[DFT-r2SCAN] Hf2NiAg3 (space group P4mm): Hf 5d projected DOS at the Fermi level (states/eV per Hf atom) = 0.43, Ni 3d projected DOS at the Fermi level (states/eV per Ni atom) = 0.18, Ag 4d projected DOS at the Fermi level (states/eV per Ag atom) = 0.024
[DFT-r2SCAN] Ga2Cu5S7 (space group C2): Cu 3d projected DOS at the Fermi level (states/eV per Cu atom) = 0.71, Ga 4s projected DOS at the Fermi level (states/eV per Ga atom) = 0.011, Ga 4p projected DOS at the Fermi level (states/eV per Ga atom) = 0.047, S 3p projected DOS at the Fermi level (states/eV per S atom) = 0.61